Calculated properties

Y2SiGeO7 [#8] was studied in GGA-PBEsol, where its mean distance from the Y site to its 6 nearest neighbours equals 2.260 Å. Within GGA-PBEsol, MgZnO2 [#123] (-1.5% (001) biaxial strain) (remark: without LO-TO splitting) is found to have a top optical phonon of 478 cm⁻¹. HfPtS4 [#10] (-0.75% (100) biaxial strain) was studied in HSE06@PBE, where its computed band gap equals 1.39 eV. Within r2SCAN meta-GGA, GaAlN2 [R3m] is found to have a volume of 10.9 Å³ per atom.